Computed values

We ran r2SCAN+rVV10 on an O atom (bonded to C, and to 2 Hf of the surface) of intact adsorbed HCOOH on am-HfO2 with a surface F concentration of 6.7 at./nm² (coverage 0.84 × 10¹⁴ cm⁻²) (remark: one small patch, and a learned potential made the glass; the surface is metastable, as it has a lower form; at best metastable, as a reacted form is lower; a bond of the surface opens) and found that its bond length O-C is 1.25 Å, its shortest bond length O-Hf (to the surface) is 2.23 Å, its longest bond length O-Hf (to the surface) is 2.64 Å and its height above the adsorbate-free surface's top heavy atom is -1.8 Å.